Compound & Symmetry & System & Theory & Cell volume per atom [Å3/atom] \\
\hline
Ga2SeTe2 & Imm2, no. 44 & +0.75% uniaxial strain along [100] & DFT (r2SCAN) & 30.3 \\
Ba3GeAlSn2 & Imm2, no. 44 & - & PET-MAD-S 1.6 (machine-learned potential) & 35.0 \\
RuHfI6 & P-31m, no. 162 & - & r2SCAN+rVV10 & 35.8 \\
CuCo & Pm-3m, no. 221 & - & DFT (LDA) & 10.5 \\